First-principles data

Q: What does r2SCAN give for monoclinic sodium silicide (NaSi) (C2/c, no. 15) (non-spin-polarized)?
A: The formation energy per atom is -0.07 eV atom⁻¹.

Q: What does r2SCAN+rVV10 give for monoclinic mercury(I) chloride (HgCl) (P21/c, no. 14)?
A: The formation energy per atom is -0.71 eV atom⁻¹.
Experimentally, Hg2Cl2 (I4/mmm) has a formation enthalpy of -265.4 kJ/mol (298 K).

Q: What does r2SCAN+rVV10 give for tetragonal gallium tantalate (GaTaO4) (I41md, no. 109)?
A: The formation energy per atom is -2.70 eV atom⁻¹.

Task: estimate the vdW-DF-cx result for CsCl-type TlBr (Pm-3m).
Answer: formation energy per atom -0.82 eV atom⁻¹
In the lab, it shows a formation enthalpy of -173.2 kJ/mol (298.15 K).

Task: estimate the r2SCAN result for orthorhombic Ta12Mo2Ni5 (F222, no. 22).
Answer: formation energy per atom -0.14 eV atom⁻¹

Task: estimate the r2SCAN+rVV10 result for tetragonal Cs2InCl5 (P4/mmm, no. 123).
Answer: formation energy per atom -1.97 eV atom⁻¹

Task: estimate the r2SCAN+rVV10 result for tetragonal La2Pt3Pb2Bi2 (I-4m2, no. 119).
Answer: formation energy per atom -0.77 eV atom⁻¹

Q: What does PBE give for monoclinic Ca7YIr2 (Cm, no. 8)?
A: The formation energy per atom is -0.28 eV atom⁻¹.